DFT results

When a sheet of RhSbSe4 in C2/m (4 layers) is calculated with rVV10, the cleavage energy Ecl is 0.46 J/m2.
When indium incorporated on the lead sublattice (In_{Pb}) (site 2 of 2) in monoclinic Pb2SeTe in C2/m (substituted fraction x = 1/18) is calculated with r²SCAN, the calculated HOMO-LUMO gap is 0.000 eV.
We ran GGA-PBEsol on carbon incorporated on the oxygen sublattice (C_{O}) (site 3 of 3) in thortveitite-type In2O7Si2 (substituted fraction x = 1/28) (remark: doubtful: the cell isn't fully relaxed) and found that its net spin magnetization integrated over the cell is 2 μ_B and its largest single-site spin moment (m_max) is 0.890 μ_B.
When the double perovskite La2LiO6Re(010) surface (slab thickness = 11.3 Å) is calculated with HSE, the electron affinity χ is 2.96 eV.
We ran LDA on aluminum incorporated on the zinc sublattice (Al_{Zn}) in orthorhombic Au3Pd7Zn2 in Fmmm (substituted fraction x = 1/6) and found that its N(E) within ~0.4 eV of EF is 0.695 states/eV per atom.
When the orthorhombic MgSnSr(010) surface in Pnma (slab thickness = 9.7 Å) is calculated with r²SCAN, the valence band maximum below the vacuum level is 3.17 eV.
When phosphorus incorporated on the oxygen sublattice (P_{O}) in cubic Ba2InO6Pt in Fm-3m (substituted fraction x = 1/24) is calculated with r²SCAN, the N(E) within ~0.4 eV of EF is 0.507 states/eV per atom.
We ran PET-MAD-S 1.6 (machine-learned potential) on Ru6Al4SiGe in C2/m and found that its bulk modulus is 209 GPa.